{"formula": "initially bare Cu(111), then modified (added F: 1.5 per nm²)", "case": "recoil ejection of CuF from the surface, kick along the outward normal to the group CuF as a whole with ligands that it shared with its neighbours, which has 9 Cu-Cu and 2 F-Cu bonds to the surface and whose Cu lies 1.40 Å below the highest atom, 0.66 nm² cell at 0 K, one trajectory after a recoil of 5.423 eV", "xc": "r²SCAN molecular dynamics", "remark": "may be off, as the trajectory didn't conserve energy well", "sphere-integrated magnetic moment on the CuF fragment after 144.79 fs [μB]": 0.00}